Simulation summary

According to DFT-PBEsol, MoTa4Ti in F-43m has a Poisson's ratio (Voigt–Reuss–Hill average) of 0.367, a longitudinal sound velocity v_l (polycrystalline) of 4.419 km s⁻¹, a S-wave velocity of the polycrystalline material of 2.026 km s⁻¹ and a θ_D from elastic constants of 259.7 K. According to rMS-RPBEl, TiTa3C2Si2 in P3m1 has a near-Fermi-level density of states (DOS, window half-width ≈ 0.2 eV) of 0.397 states/eV per atom.